First-principles data

bare copper(111), reaction HfCp(OMe)3 → C8H13HfO3* + H* (by C-H scission; HfCp(OMe)3 = (cyclopentadienyl)trimethoxohafnium), simulation cell cross-section 0.88 nm² | r²SCAN+rVV10 (remark: crowded by its periodic images) | net Bader charge of the reacting C atom at the TS: -0.39 e | net Bader charge of the reacting H atom at the TS: -0.11 e
bare Ru(0001), reaction Mo(cht)(CO)3 → C10H7MoO3* + H* (by C-H scission; Mo(cht)(CO)3 = tricarbonyl(cycloheptatriene)molybdenum), 1.01 nm² cell | r²SCAN+rVV10 | net Bader charge of the reacting C atom at the TS: -0.25 e | net Bader charge of the reacting H atom at the TS: -0.05 e
bare molybdenum(110), reaction Mo(CO)6 → Mo(CO)5* + CO* at a full inhibitor layer of butanoic acid (bound by nPrCOOH → C4H7O* + O* + ½ H2; 3.9 per nm²), simulation cell cross-section 1.54 nm² | r²SCAN+rVV10 (remark: an unconfirmed saddle; the inhibitors move aside, over an unknown barrier) | net Bader charge of the reacting C atom at the TS: 0.52 e
otherwise H-covered diamond(001)-2×1, reaction H(g) + CH3* → CH2* + H2(g) (abstraction by a radical) at a surface C atom, neighbouring C capped by H, 1.01 nm² simulation cell | r²SCAN+rVV10 | net Bader charge of the reacting C atom at the saddle point: -0.07 e
methylated amorphous SiO2 with 2.8 Si-CH3/nm² and 1.4 OH/nm² (model of SiOCH), reaction [C4H11NSi]H* + RuO4 → [C4H11NSi]ORuO2(OH)* at a full inhibitor layer of bis(dimethylamino)dimethylsilane (bound by SiMe2(NMe2)2 + H* → SiC4H12N* + C2H7N; 0.7 per nm²), simulation cell cross-section 1.45 nm² | r²SCAN+rVV10 (remark: one patch of a glass that a learned potential made; the slab may have a lower form) | net Bader charge of the reacting C atom at the TS: 0.38 e | net Bader charge of the reacting H atom at the TS: 0.32 e
H-covered 4H-SiC(000-1), reaction SiH2Cl2(g) + H* → SiH2Cl* + HCl(g) (exchange with a surface group; the two bonds swap partners) at a surface C atom, 0.98 nm² cell | r²SCAN+rVV10 (remark: charges from the smooth valence density) | q_Bader(reacting C) at the TS: -2.46 e | q_Bader(reacting H) at the TS: 0.25 e | q_Bader(reacting Si) at the TS: 2.69 e | q_Bader(reacting Cl) at the TS: -0.62 e
bare platinum(111), reaction Hf(NMe2)4 → C8H23HfN4* + H* (by C-H scission; Hf(NMe2)4 = tetrakis(dimethylamido)hafnium) at a full inhibitor layer of 3-hexyne (bound by hexyne → C6H9* + ½ H2; 3.0 per nm²), simulation cell cross-section 1.67 nm² | r²SCAN+rVV10 | net Bader charge of the reacting C atom at the TS: 0.47 e | net Bader charge of the reacting H atom at the TS: -0.01 e
bare tungsten(110), reaction Ru(EtCp)2 → C14H17Ru* + H* (by C-H scission; Ru(EtCp)2 = bis(ethylcyclopentadienyl)ruthenium) at a full inhibitor layer of ethanol (bound by EtOH → C2H5O* + ½ H2; 6.7 per nm²), simulation cell cross-section 1.48 nm² | r²SCAN+rVV10 (remark: an unconfirmed saddle) | net Bader charge of the reacting C atom at the TS: -0.23 e | net Bader charge of the reacting H atom at the TS: -0.19 e